1. CO* → C* + O* on Rh(100): RPBE//rev-vdW-DF2 reaction barrier measured from the adsorbed reactant 2.31 eV, transition-state energy referenced to the vapour-phase reactant 0.64 eV
2. reaction Ru(CH2CHCH2)2(cod)* → Ru(CH2CHCH2)2* + cod* on Ru(0001) precovered with 7.5 NH per nm², 1.59 nm² cell, cod: 1,5-cyclooctadiene: RPBE//rev-vdW-DF2 (remark: the layer has a lower arrangement that the search missed; the reactant is unbound in this method, so this means little) reaction barrier measured from the adsorbed reactant 2.02 eV
3. SiCl₄* → SiCl₃* + Cl* on NiSi₂(111), Si-terminated, 1.7 PF₃ nm⁻² precoverage, slab cell with a surface area of 1.15 nm²: RPBE//rev-vdW-DF2 (remark: only an estimate, as no saddle converged; the reactant is unbound in this method, so this means little) reaction barrier measured from the adsorbed reactant 0.89 eV
4. reaction Ru(acac)2* → Ru(CH3C(O)CHC(CH2)O)(acac)* + H* on Al/Ru-terminated RuAl(110), acac: acetylacetonate: optB88-vdW//rev-vdW-DF2 (remark: the same calculation in rev-vdW-DF2 missed its lab check) reaction barrier measured from the adsorbed reactant 0.53 eV